Calculated properties

## ZrAuCuIn intermetallic (F4̄3m)
PET-OMat-S (machine-learned potential) results
isotropic shear modulus μ (Hill approximation): 31.29 GPa
aggregate Young's modulus Y (VRH): 86.19 GPa
C11: 134.6 GPa
C12: 108.1 GPa
C44: 54.88 GPa
Poisson's ratio νH in the Hill approximation: 0.377

## In₂Al₄P₃Sb₃ (P3m1), -3% isotropic strain within the (0001) plane
SG4 results
atomic volume: 25.0 Å³/atom

## NiMn₂NbO₆ (nickel manganese niobium oxide) (P1)
DFT-PBEsol results
remark: without LO-TO splitting
top zone-centre optical mode: 642 cm^-1

## W₃Mo₂Ru₃ intermetallic (Pm)
DFT (LDA) results
electronic density of states near the Fermi level (within about 0.2 eV): 1.015 states/eV per atom